Task: estimate the transition-state theory on optB88-vdW//r2SCAN+rVV10 (no better than guessing on published processes) result for the initial uptake of bis(cyclopentadienyl)ruthenium after the inhibitor ethanol (100 Pa; a full layer wherever it stays) on bare TiN(100) surface versus an amorphous SiO2 surface with 4.1 OH per nm² (10 Pa precursor partial pressure) (remark: r2SCAN+rVV10 missed its lab check on sticking probabilities; first steps on ideal surfaces, not a film's selectivity; one patch of a glass that a learned potential made; the slab has a lower form; this approach missed its lab check on selectivity; uptake on TiN(100) may be too low).
Answer: decimal log of the ratio of uptake rates on TiN(100) and on SiO2 at 150 °C -21.8, decimal log of the ratio of uptake rates on TiN(100) and on SiO2 at 250 °C -18.4 and decimal log of the ratio of uptake rates on TiN(100) and on SiO2 at 350 °C -16.1